| Crystal | Symmetry | System | Method | Remark | Result |
|---|---|---|---|---|---|
| monoclinic HfO₂ | - | pair made of indium substituting for hafnium and fluorine substituting for oxygen (InHf–FO), charge -1, spin 1/2, on the O site with 3 Hf at a mean 2.08 Å, about C1 symmetry, nucleus: O with 3 Hf at 2.11 to 2.20 Å and 1 In at 2.29 Å, 2.29 Å from the atom with the most spin | DFT-HSE06 | this charge is never the stable one | isotropic ¹⁷O hyperfine coupling a -44.3 MHz; axial ¹⁷O hyperfine coupling b (A∥ = a + 2b) -3.16 MHz; quadrupole coupling eQVzz/h of ¹⁷O 0.61 MHz; field-gradient asymmetry η 0.82; net spin on the atom (in its Voronoi cell) 0.036 electrons; net s spin on the atom (in its PAW sphere) 0.005 electrons |
| monoclinic ZrO₂ | - | pair made of silicon substituting for zirconium and magnesium substituting for zirconium (SiZr–MgZr), charge -1, spin 1/2, about C1 symmetry, nucleus: O with 3 Zr at 2.09 to 2.17 Å, 2.71 Å from the atom with the most spin | DFT-HSE06 | this charge is never the stable one | isotropic ¹⁷O hyperfine coupling a -7.77 MHz; axial ¹⁷O hyperfine coupling b (A∥ = a + 2b) -6.34 MHz; quadrupole coupling eQVzz/h of ¹⁷O 1.19 MHz; field-gradient asymmetry η 0.83; net spin on the atom (in its Voronoi cell) 0.035 electrons; net s spin on the atom (in its PAW sphere) 0.001 electrons |
| α-Al₂O₃ | - | pair made of an aluminum vacancy and gallium substituting for aluminum (VAl–GaAl), charge 0, spin 3/2, about C1 symmetry, nucleus: O with 4 Al at 1.86 to 2.07 Å, 5.56 Å from the atom with the most spin | PBEsol on HSE06 geometries | a state with opposed spins is lower; the ground state is unsure | isotropic ¹⁷O hyperfine coupling a -8.27 MHz; axial ¹⁷O hyperfine coupling b (A∥ = a + 2b) -8.59 MHz; quadrupole coupling eQVzz/h of ¹⁷O 3.31 MHz; net spin on the atom (in its Voronoi cell) 0.157 electrons |
| β-Ga2O3 | C2/m | Be on Ga's site next to a vacancy of O, charge 0, spin 1/2, on the Ga site with 4 O at a mean 1.84 Å and the O site with 3 Ga at a mean 1.91 Å, about Cs symmetry, nucleus: O with 4 Ga at 1.87 to 2.11 Å, 2.01 Å from the atom with the most spin, mean of 2 alike | DFT-HSE06 | this charge is never the stable one | isotropic ¹⁷O hyperfine coupling a -51.0 MHz; axial ¹⁷O hyperfine coupling b (A∥ = a + 2b) -4.75 MHz; quadrupole coupling eQVzz/h of ¹⁷O -2.21 MHz; field-gradient asymmetry η 0.47; net spin on the atom (in its Voronoi cell) 0.041 electrons; net s spin on the atom (in its PAW sphere) 0.005 electrons |
| ordered Hf₀.₅Zr₀.₅O₂ | Pc, no. 7 | pair made of hydrogen in an interstitial position and lanthanum substituting for hafnium (Hᵢ–La_Hf), polar orthorhombic phase, Hf and Zr in alternate (001) planes, charge -1, spin 1/2, about C1 symmetry, nucleus: O with 2 Zr at 2.11 to 2.30 Å and 2 Hf at 2.13 to 2.20 Å, 2.3 Å from the atom with the most spin | PBEsol on HSE06 geometries | this charge is never the stable one | isotropic ¹⁷O hyperfine coupling a -5.17 MHz; axial ¹⁷O hyperfine coupling b (A∥ = a + 2b) -2.94 MHz; quadrupole coupling eQVzz/h of ¹⁷O -1.15 MHz; net spin on the atom (in its Voronoi cell) 0.030 electrons |
| HfSiO4 | I41/amd | vanadium (V, which isn't a vacancy) on Hf's site, charge -1, spin 1, about Cs symmetry, nucleus: O with 1 Si at 1.62 Å, 1 Hf at 2.10 Å and 1 V at 2.28 Å, 2.28 Å from the atom with the most spin | r²SCAN on HSE06 geometries | in a test radical the isotropic part was over 25% off the all-electron value | isotropic ¹⁷O hyperfine coupling a 0.97 MHz; axial ¹⁷O hyperfine coupling b (A∥ = a + 2b) 0.77 MHz |